Simulation summary

HSE06 with r2SCAN's spin-orbit shift gives a bilayer with PtS2 on top of PtSe2 a theoretical band gap of PtSe2 of 1.741 eV and a theoretical band gap of PtS2 of 2.621 eV. r2SCAN+rVV10 predicts that Cmc21 MoP2(010) on I41md TaP(101) has a work of separation of 2.01 J m-2, a shortest distance across the interface of 2.08 angstrom and a contact potential difference Φ(MoP2) − Φ(TaP) of 0.25 eV. r2SCAN with HSE06 band edges gives a crystalline W3Zn/amorphous HfSiO4 stack, with 2 interfacial O atoms per nm² (remark: a learned potential made the glass; doubtful) a Schottky barrier Φp of 4.192 eV. r2SCAN+rVV10 gives Rh(001)/ZrO2(001) (baddeleyite structure) (remark: this method failed a lab check: a work of adhesion's change between two substrates) a work of separation of 1.78 J m-2, a work of adhesion Wad (at most 2γ_metal) of 1.78 J m-2 and a contact angle (CA) of 115 degrees. r2SCAN+rVV10 with HSE06 band edges gives tetragonal V3B2(100) on a cubic GeTe(100) substrate (remark: this method failed a lab check: a barrier's change between two metals on one substrate) a Schottky barrier Φn of 0.24 eV and a Schottky barrier Φp of 0.04 eV. r2SCAN predicts that a Ni3Hf/amorphous ZrO2 stack (remark: a learned potential made the glass; this method failed a lab check: effective work function on HfO₂) has a metal gate effective work function of 4.016 eV. r2SCAN+rVV10 with HSE06 band edges gives tetragonal CuGaS2(110)/tetragonal Si3Ge(112) [diamond structure (110)] (remark: not checked against measurements) a valence band offset ΔEv (positive if lower in Si3Ge) of -0.91 eV and a conduction band offset ΔEc (positive if lower in Si3Ge) of 0.45 eV. r2SCAN+rVV10 gives tetragonal BaNb4O6(001)/orthorhombic In4Se3(010) a shortest distance across the interface of 2.39 angstrom and an interfacial dipole shift of -3.35 eV. r2SCAN+rVV10 with HSE06 band edges predicts that cubic NbN(100) on an orthorhombic BaTiO3(100) substrate (remark: this method failed a lab check: a barrier's change between two metals on one substrate) has a Schottky barrier Φn of 0.17 eV and a Schottky barrier Φp of 3.35 eV. r2SCAN+rVV10 with HSE06 band edges predicts that cubic GaN(100)/hexagonal CdSe(10-10) has a valence band offset ΔEv (positive if lower in CdSe) of -1.08 eV and a conduction band offset ΔEc (positive if lower in CdSe) of 0.47 eV. r2SCAN with HSE06's opening gives a-SiO2/largely crystalline HfO2 with a mixed MoO_x–ZrO_x layer (50% Mo, 50% Zr) (remark: a learned potential made the glass) a theoretical slab Eg of 3.401 eV. r2SCAN+rVV10 predicts that hexagonal MoS2(0001)/monoclinic PbTi3O7(001) has a work of separation of 0.30 J m-2, a shortest distance across the interface of 2.79 angstrom and an interfacial dipole shift of -0.14 eV.